Simulation summary

Task: estimate the rev-vdW-DF2 result for Ru(cyclo[C(CH(CH3)2)CHCHC(CH2)CHCH])(chd) adsorbed on Ru(0001) (chd: 1,3-cyclohexadiene).
Answer: shortest bond between an Ru atom of the adsorbate and an Ru atom of the surface 2.31 Å, minimum adsorbate–surface C–Ru distance 2.13 Å, minimum adsorbate–surface H–Ru distance 1.99 Å, longest Ru-C bond length in the adsorbate 2.30 Å and longest carbon-carbon bond length in the adsorbate 1.54 Å